First-principles data

formula  symmetry  system  theory  remark  result
rhombohedral SnGe11  R3  neutral Ge-site vacancy (site 4 of 7), 48 atoms/cell  DFT-PBEsol  -  N(E) within ~0.4 eV of EF 0.177 states/eV per atom
rhombohedral Ir3Co(11-20)  R-3m  5.4 Å thick film  BEEF-vdW  -  WF 5.15 eV
monoclinic Ga2AlN2As  Pm  neutral N-site vacancy (site 1 of 4), 24-atom supercell, elemental reference states  r2SCAN+D4  -  E_form 2.47 eV
tetragonal Ti3Mo2Co  P4/mmm  -  PBEsol+DMFT  -  largest persistent d-electron local moment in the paramagnet 0.266 μB; maximum instantaneous local moment of a d shell 1.775 μB
orthorhombic CsTlBr4  P212121  -  DFT-HSE06  -  computed occupied-unoccupied gap 3.280 eV
hexagonal Zr4AuSnC2  P-6m2  Zn replacing Au, 1 out of 4  DFT-HSE06  doubtful: it includes the strain energy of another functional's geometry  substitution energy E_sub 0.42 eV
orthorhombic Sc3Te4  Pbam  S replacing Te (4-fold site), 1 out of 16  BLYP  doubtful: it includes the strain energy of another functional's geometry  substitution energy E_sub -0.99 eV
orthorhombic Pb3SeTe2(100)  Pmmn  8.9 Å thick film  v2-sregTM  -  CBM depth below vacuum 3.77 eV
ZrSnS2Se2  -  2D sheet, biaxially strained in-plane by -0.5%  DFT (LDA)  doubtful  WF 6.22 eV
triclinic Zr2Ni2P3  P-1  Fe replacing Ni (site 1 of 2), 1 out of 8  MACE-MPA-0 (machine-learned potential)  -  substitution energy E_sub 0.27 eV
D019 MoCo3  -  Na replacing Co, 1 out of 18  DFT-PBEsol  -  N(E) within ~0.4 eV of EF 0.937 states/eV per atom; electron spin polarization in an energy window around EF -2.13 %; net μ_spin per cell 3.069 μB; maximum spin magnetic moment on a single atom 0.373 μB
monoclinic RhSbSe4  C2/m  2D sheet, 4L  HISS+SOC  -  CBM depth below vacuum 5.08 eV
YAgS2  -  slab cut parallel to the (001) plane, roughly 12 angstroms thick, using the ordered phase's crystallographic axes, outermost sulfur atoms replaced by selenium  DFT-PBEsol  -  computed band gap Eg 1.74 eV
half-Heusler HfRuSb  -  neutral Sb antisite on the Ru site, 24 atoms/cell  DFT-HSE06  -  N(E) within ~0.4 eV of EF 0.362 states/eV per atom
monoclinic NiAg4Al5  Pm  -  DFT-r2SCAN  -  N(E) within ~0.4 eV of EF 0.256 states/eV per atom
Ni2AgIn3  Cmmm  Zn substituting for Ag, 1 in 6  DFT-r2SCAN  -  lattice parameter a 5.574 Å; lattice constant b 9.067 Å; c lattice constant 4.417 Å; ⟨dNN⟩ (dopant site, 10-fold coordination) 2.728 Å; volume change per atom -0.669 %
tetragonal Ba2IrO4(001)  I4/mmm  6.6 Å thick film  TM  doubtful: it includes the strain energy of another functional's geometry  surface energy σ 0.55 J/m²
orthorhombic Sr2CaWN4  Pmn21  neutral N-site vacancy (site 1 of 3), 32 atoms/cell  DFT-PBEsol  -  net μ_spin per cell 1 μB
monoclinic NbW2S3Te3  Cm  N replacing S (site 2 of 3), 1 out of 9  r2SCAN+rVV10+SOC  -  N(E) within ~0.4 eV of EF 0.367 states/eV per atom
BaBiO3  P-1  P substituting for Bi (site 2 of 2), 1 in 6  DFT (LDA)  -  N(E) within ~0.4 eV of EF 0.104 states/eV per atom
IrInO4  P2/c  neutral Ir vacancy, 24-atom cell, from the pure elements  rev-vdW-DF2  doubtful: it includes the strain energy of another functional's geometry  E_form 5.80 eV
fergusonite GdNbO4  -  F replacing O (3-fold site), 1 out of 16  DFT-PBEsol  -  net μ_spin per cell 27 μB; maximum spin magnetic moment on a single atom 6.844 μB
rhombohedral BaNiSn2  R-3m  -  r2SCAN+rVV10  -  N(E) within ~0.2 eV of EF 0.410 states/eV per atom; average vF 6.029 10⁵ m/s
Ra2ZrSnO6  Fm-3m  neutral Ra-on-Zr antisite, 40-atom cell  mBEEF  -  computed largest gap near EF 3.406 eV; computed occupied-unoccupied gap 0.000 eV
monoclinic Ti3W5  C2/m  -  DFT (LDA)  -  N(E) within ~0.4 eV of EF 0.984 states/eV per atom
tetragonal Mg6LaSc  P4/mmm  -  vdW-DF-cx  -  N(E) within ~0.4 eV of EF 0.557 states/eV per atom
orthorhombic AgHS  Aem2  2D sheet, 4L  rev-vdW-DF2  -  CBM depth below vacuum 3.53 eV
tetragonal AgCuPS4  I-4  -  r2SCAN+D4  -  N(E) within ~0.4 eV of EF 0.554 states/eV per atom
tetragonal Ta2WCu(110)  P4/mmm  11.5 Å thick film  DFT-r2SCAN  -  computed band gap Eg 0.00 eV
trigonal ZrPtS3Se  P3m1  neutral Zr antisite on the Pt site, 24-atom supercell, elemental reference states  DFT (LDA)  doubtful: it includes the strain energy of another functional's geometry  E_form -2.82 eV
trigonal NiAl5(11-20)  P-3m1  7.0 Å thick film  DFT-r2SCAN  doubtful  N(E) within ~0.2 eV of EF 0.385 states/eV per atom
Cu2InAlS4  Fmm2  -  revM06  -  computed band gap Eg 3.60 eV